the magnesium zinc oxide MgZn₃O₄ (#25) (-1% biaxial strain in the (001) plane) was studied in GGA-PBEsol, where its lowest q = 0 optical phonon frequency ν_opt (minus sign if imaginary) equals 86.87 cm-1.